With rev-vdW-DF2, we obtain for C2H4 adsorbed on Ir(111) precovered with 3.9 C per nm² (1.03 nm² cell) (remark: this method missed its lab check on clean surfaces; the search may have missed a lower arrangement of the layer) an E_ads (negative if bound) of -1.14 eV and a ΔΔE_ads vs. clean surface (positive = weaker binding) of 0.24 eV.

Calculations on SiHMe3 adsorbed on α-cristobalite SiO2(101) with 2.4 OSiMe3 and 2.4 OH per nm² (coverage 0.61 per nm², intact) with ωB97M-V//r2SCAN+rVV10 (remark: not checked against measurements; distant slab atoms move, so it may depend on the cell's size; one of several forms of this termination) yield an adsorption energy E_ads (negative = exothermic) of -0.45 eV.